Simulation summary

Q: What does BLYP give for monoclinic InAl₂GaP₃Sb in Pm (remark: doubtful: it includes the strain energy of another functional's geometry)?
A: The energy of mixing ΔE_mix (reference states: InGa₃P₃Sb and InAl₃P₃Sb, both in space group Pm) is 0.642 meV atom⁻¹.